4H-SiC (P63mc), Mg on C's site, on the 2a site with 4 Si neighbours at a mean 1.89 Å; r2SCAN meta-GGA; r_min(Mg–C), charge state q = +4 2.12 Å; off-center distance of the Mg dopant, charge state +4 1.04 Å; r_min(Mg–C), charge state q = +3 2.15 Å; off-center distance of the Mg dopant, charge state +3 0.99 Å; r_min(Mg–Si), charge state q = +2 2.28 Å; off-center distance of the Mg dopant, charge state +2 0.75 Å
C (Fd-3m), Mg on C's site; HSE06 hybrid DFT; r_min(Mg–C), charge state q = +1 1.86 Å; off-center distance of the Mg dopant, charge state +1 0.03 Å; r_min(Mg–C), charge state q = 0 1.84 Å; off-center distance of the Mg dopant, charge state 0 0.03 Å; r_min(Mg–C), charge state q = -1 1.82 Å; off-center distance of the Mg dopant, charge state -1 0.01 Å